DFT results

With HSE06 on r²SCAN geometries, we obtain for a Ga atom (bonded to 5 O; 3.47 Å from the defect) at an O vacancy holding two H (charge +2; as one H on metal and a hydroxyl; the missing O was bonded to 3 Ga; nearest metals Ga at 1.8 Å, Ga at 2.0 Å, Ga at 2.2 Å, Ga at 3.1 Å and Zn at 3.6 Å) in amorphous gallium zinc oxide with an atomic Ga:Zn ratio of 5:1 (remark: such values missed their lab check; a learned potential made the glass; the sign means little, as η is near 1) a C_Q(⁷¹Ga) of -9.6 MHz.